Simulation summary

Task: estimate the DD-PBE0 on HSE06 geometries result for a substitutional nitrogen impurity at the oxygen site next to a substitutional germanium impurity at the zirconium site in monoclinic ZrO2 in P21/c, #14 (charge 0, spin 1/2, on the O site with 3 Zr at a mean 2.09 Å, about C1 symmetry, nucleus: O with 1 Ge at 2.00 Å and 3 Zr at 2.18 to 2.34 Å, 2.9 Å from the atom with the most spin) (remark: this charge is never the stable one).
Answer: isotropic ¹⁷O hyperfine coupling a -3.11 MHz, axial ¹⁷O hyperfine coupling b (A∥ = a + 2b) -2.80 MHz, quadrupole coupling eQVzz/h of ¹⁷O -3.41 MHz and net spin on the atom (in its Voronoi cell) 0.014 electrons

Q: What does PBEsol on HSE06 geometries give for a substitutional iron impurity at the hafnium site in hafnon (HfSiO4) (charge 0, spin 3, about C1 symmetry, nucleus: O with 1 Si at 1.63 Å, 1 Fe at 1.99 Å and 1 Hf at 2.23 Å, 1.99 Å from the atom with the most spin, mean of 2 alike) (remark: the ground state is unsure; not a gapped ground state in this method)?
A: The isotropic ¹⁷O hyperfine coupling a is -13.0 MHz, the axial ¹⁷O hyperfine coupling b (A∥ = a + 2b) is -1.76 MHz and the net spin on the atom (in its Voronoi cell) is 0.119 electrons.

Task: estimate the DD-PBE0 on HSE06 geometries result for an oxygen vacancy defect next to a substitutional lanthanum impurity at the hafnium site in HfZrO4 in Pc, #7 (polar orthorhombic phase, Hf and Zr in alternate (001) planes, charge +2, spin 1/2, on the O site with 2 Hf and 1 Zr at a mean 2.11 Å, about C1 symmetry, nucleus: O with 2 Hf at 2.05 to 2.12 Å and 1 Zr at 2.16 Å, 2.68 Å from the atom with the most spin) (remark: the defect's images may have set the spin's place).
Answer: isotropic ¹⁷O hyperfine coupling a -6.32 MHz, axial ¹⁷O hyperfine coupling b (A∥ = a + 2b) -7.71 MHz, quadrupole coupling eQVzz/h of ¹⁷O 0.88 MHz and net spin on the atom (in its Voronoi cell) 0.044 electrons

Task: estimate the PBEsol on HSE06 geometries result for a substitutional zirconium impurity at the hafnium site next to a substitutional titanium impurity at the hafnium site in HfO2 in Pca21, #29 (charge -1, spin 1/2, about C1 symmetry, nucleus: O with 3 Hf at 2.09 to 2.20 Å and 1 Ti at 2.18 Å, 2.18 Å from the atom with the most spin) (remark: the electron may be partly the host's own).
Answer: isotropic ¹⁷O hyperfine coupling a 2.31 MHz, axial ¹⁷O hyperfine coupling b (A∥ = a + 2b) -2.41 MHz, quadrupole coupling eQVzz/h of ¹⁷O -1.50 MHz and net spin on the atom (in its Voronoi cell) 0.016 electrons

Q: What does r2SCAN on HSE06 geometries give for a substitutional iridium impurity at the aluminum site in sapphire (Al2O3) (charge +2, spin 1, about C1 symmetry, nucleus: O with 3 Al at 1.88 to 2.04 Å and 1 Ir at 1.93 Å, 1.93 Å from the atom with the most spin) (remark: in a test radical the isotropic part was over 25% off the all-electron value)?
A: The isotropic ¹⁷O hyperfine coupling a is -9.77 MHz and the axial ¹⁷O hyperfine coupling b (A∥ = a + 2b) is -11.2 MHz.

Task: estimate the HSE06 result for Se on O's site in beta-Ga2O3 in C2/m (charge +3, spin 1/2, on the O site with 3 Ga at a mean 1.91 Å, about C1 symmetry, nucleus: O with 3 Ga at 1.87 to 2.00 Å, 2.57 Å from the atom with the most spin) (remark: this charge is never the stable one).
Answer: isotropic ¹⁷O hyperfine coupling a -47.8 MHz, axial ¹⁷O hyperfine coupling b (A∥ = a + 2b) -24.1 MHz, quadrupole coupling eQVzz/h of ¹⁷O 3.59 MHz, field-gradient asymmetry η 0.84, net spin on the atom (in its Voronoi cell) 0.145 electrons and net s spin on the atom (in its PAW sphere) 0.007 electrons

Q: What does DD-PBE0 on HSE06 geometries give for a substitutional zirconium impurity at the silicon site next to a substitutional hafnium impurity at the silicon site in α-quartz SiO2 (charge -1, spin 1/2, about C1 symmetry, nucleus: O with 1 Si at 1.58 Å and 1 Hf at 1.95 Å, 3.7 Å from the atom with the most spin) (remark: a lower, rearranged state exists)?
A: The isotropic ¹⁷O hyperfine coupling a is -23.9 MHz, the axial ¹⁷O hyperfine coupling b (A∥ = a + 2b) is -2.79 MHz, the quadrupole coupling eQVzz/h of ¹⁷O is -3.11 MHz and the net spin on the atom (in its Voronoi cell) is 0.061 electrons.